Calculated properties

compound	symmetry	system	functional	result
Sn2Ge5Si5	P-4m2	neutral copper at an interstitial site, 48-atom supercell, referenced to the pure elements	DFT (LDA)	energy of formation 1.50 eV
NaAlP2Se6	-	arsenic on the phosphorus site in a sheet, 25% As-doped	HISS	E_vac − E_CBM 3.67 eV